With DFT (PBEsol), we obtain for a (100) film of ZrCoPt2 (about 8 Å thick ({110} on the underlying tetragonal axes), with Ir for the outermost Co) a density of states N(E) averaged over approximately EF ± 0.2 eV of 0.814 states/eV per atom, a spin polarisation near the Fermi level of -20.37 % and a maximum site-projected spin moment of 1.267 μB.
Calculations on Pt9Pd2Sb (P4/mmm, no. 123) with BEEF-vdW yield a density of states N(E) averaged over approximately EF ± 0.4 eV of 1.200 states/eV per atom.
Calculations on YB2C(100) surface (Pbam, no. 55) (6.7 Å film) with r2SCAN+D3(BJ) yield a surface energy of 2.70 J/m².
With hybrid DFT (HSE06), we obtain for SrTiSb2(11-20) surface (R-3m, no. 166) (6.2 Å film) a calculated Eg of 0.00 eV.
Experimentally, AmCl3 (P63/m) has a = 7.382, c = 4.214 Å (hexagonal) and a density of 5.87 g/cm³ (hexagonal, 298 K). With DFT (PBEsol), we obtain for AmCl3 (P63/m, no. 176) a unit-cell parameter a of 7.332 angstrom, a lattice constant c of 4.119 angstrom, a crystal density of 6.052 g/cm^3, an avg. NN distance rNN of 2.827 angstrom and a shortest nearest-neighbor distance of 2.827 angstrom.
Calculations on the Sb_S defect (site 1 of 2) in SnS (P4/m, no. 83) (1 in 16) with hybrid DFT (HSE06) (remark: doubtful: it includes the strain energy of another functional's geometry) yield a substitution energy E_sub of 1.65 eV.
Calculations on BaCa2P2(10-11) surface (P-3m1, no. 164) (7.2 Å film) with HISS yield a calculated Eg of 2.50 eV.
Calculations on Ru substituting for Ge in diamond-cubic Ge (Fd-3m) (1 in 54) with DFT (r2SCAN) yield a unit-cell parameter a of 5.667 angstrom, an average of the 4 shortest interatomic distances from the doping site of 2.383 angstrom and a change in cell volume per atom of -0.350 %.
In experiments on undoped KTaO3 (Pm-3m), the band gap is 3.42 eV. With DFT (r2SCAN), we obtain for Hf substituting for Ta in KTaO3 (C2/m) (1 in 6) a calculated largest eigenvalue gap in the neighborhood of the Fermi level of 3.296 eV and a calculated ε(lowest unoccupied) − ε(highest occupied) of 1.149 eV.
With HISS, we obtain for the (100) surface of CdZn2O3 (I-4m2) (8.3 Å film) a calculated minimum direct band gap of 2.795 eV.
Calculations on ScRhCuSi2(100) surface (I-4m2, no. 119) (5.7 Å film) with HISS yield a work function Φ of 4.47 eV.
Calculations on the (110) surface of Cs2KRhCl6 (Fm-3m) (11.2 Å film) with hybrid DFT (HSE06) yield a calculated minimum direct band gap of 3.050 eV.
Calculations on the neutral Vac_Al defect in V3Mn2Al2 (R-3m, no. 166) (28-atom cell, from the pure elements) with r2SCAN+rVV10 (remark: doubtful: the cells may be in different spin or electronic states, so their differences needn't come from the stated change) yield a formation enthalpy of 3.03 eV.
Calculations on the Br_C defect (4-fold site) in Al8C3N4 (R-3m, no. 166) (1 in 9) with r2SCAN+D3(BJ) yield a substitution energy E_sub of 3.80 eV.
With DFT (r2SCAN), we obtain for A15 V3Pt (Pm-3n, no. 223) a VRH Poisson's ratio of 0.299, a vL (polycrystal) of 6.018 km s⁻¹, an isotropic aggregate VS of 3.223 km s⁻¹ and a Debye temperature from elastic wave velocities of 448.0 K.
With TM, we obtain for YRhAu2(100) surface (I-4m2, no. 119) (12.5 Å film) a work function Φ of 3.88 eV.
With SevenNet-l3i5 (machine-learned potential), we obtain for Zn4In4GaGe3 (P1) (remark: doubtful: it relaxed to a cell whose proportions differ from the given one's by over 8%) a K0 of 46 GPa.
Calculations on SrLaSi4(100) surface (I-4m2, no. 119) (6.6 Å film) with r2SCAN+SOC yield a density of states N(E) averaged over approximately EF ± 0.2 eV of 0.390 states/eV per atom.
Calculations on inverse Heusler Mn2CoGe with MS-PBEl (remark: doubtful) yield a density of states N(E) averaged over approximately EF ± 0.4 eV of 0.481 states/eV per atom, a spin polarisation near the Fermi level of 84.33 % and a maximum site-projected spin moment of 3.132 μB.
Calculations on a thin (100)-oriented layer of Sc3PdO (about 9 Å thick (on the ordered crystal's own axes)) with DFT (PBEsol) yield a work function Φ of 2.84 eV.
Calculations on the (11-20) surface of Nb3TiC2Ge2 (P3m1) (6.3 Å film) with HSE12s yield a calculated Eg of 0.00 eV.
Calculations on Cd5STe4 (Imm2, no. 44) with DFT (PBEsol) yield a calculated Eg of 0.46 eV.
With DFT (PBEsol), we obtain for SrIn5(10-10) surface (P6/mmm, no. 191) (13.4 Å film) a surface energy of 0.74 J/m².
With hybrid DFT (HSE06), we obtain for Ba2AlInSn2H2 (Pm, no. 6) a formation energy referenced to the P3m1 phases of BaInSnH and BaAlSnH of 1.234 meV atom⁻¹.